Formula; System; Method; Remark; Result
(111)-stacked superlattice of MgO and ZnO, both in the sodium chloride structure; 3/1 cation-plane stacking, zero stress, R-3m symmetry; PBEsol; not checked against measurements; "lowest non-acoustic phonon frequency at the gamma point (32-atom cell, LO-TO splitting omitted) 123 cm^-1; maximum optical phonon frequency at Γ (32-atom cell, LO–TO splitting neglected) 648 cm^-1"
CaO in the rock-salt structure with Zn occupying 2 of the 16 Ca sites in the cell; one quasi-random cell, stress-free, space group Fmm2; PBEsol; not checked against measurements; "lowest non-acoustic phonon frequency at the gamma point (32-atom cell, LO-TO splitting omitted) 39 cm^-1; maximum optical phonon frequency at Γ (32-atom cell, LO–TO splitting neglected) 488 cm^-1"
SrZrO3 perovskite with 1 Zr on Sr sites and 1 strontium vacancy per 8 f.u.; lowest-energy config. found, stress = 0, s.g. Pmm2; PBEsol; not checked against measurements; "lowest non-acoustic phonon frequency at the gamma point (39-atom cell, LO-TO splitting omitted) 39 cm^-1; maximum optical phonon frequency at Γ (39-atom cell, LO–TO splitting neglected) 795 cm^-1"